compound, case, functional, remark, result
clean Ir(111), "O atom (in O3Ru; bonded to Ru, and to Ir of the surface; one of 2 alike) of the adsorbed product of the step RuO4 → RuO3* + O*, coverage 0.98 per nm²", PBEsol ΔSCF on r2SCAN+rVV10 geometries, not checked against measurements; the product may have lower forms, "core-level O 1s binding-energy shift (relative to O bonded to Ru in gaseous RuO4, after adding the adsorbate-free surface's work function) -3.77 eV"
α-cristobalite SiO2(101) with 4.9 single silanols per nm², "etch step (*O)3Si(SH) + H2O(g) → (*O)2Si(OH)(SH) + *OH (H2O breaking the Si-O back bond), 1.63 nm² cell", HSE06-D3(BJ)//r2SCAN+rVV10 with a ωB97M-V cluster correction, r2SCAN+rVV10 missed its lab check on barriers, activation barrier (from the adsorbed state) 2.05 eV
Sr/Nb co-doped tetragonal ZrO2 (P42/nmc) with 6.25% Sr and 12.5% Nb on the cation sites, "stress-free, one quasi-random Zr26Nb4Sr2O64 cell", r2SCAN+rVV10, "the tetragonal cell is distorted, and is tetragonal only on average", mean Bader charge of Nb 2.86 e; mean Bader charge of Zr 2.69 e; mean Bader charge of Sr 1.60 e; mean Bader charge of O -1.32 e
non-crystalline In2O3, "O atom (bonded to 4 In; 3.15 Å from the defect) at interstitial H (charge -1; as H on metal; nearest metals In at 1.7 Å, In at 3.1 Å, In at 3.1 Å, In at 3.2 Å and In at 3.5 Å)", LAK on r2SCAN geometries, such values missed their lab check; a learned potential made the glass; usually not the lowest form at this charge; includes a lasting rearrangement of the glass, quadrupole coupling C_Q of ¹⁷O -1.43 MHz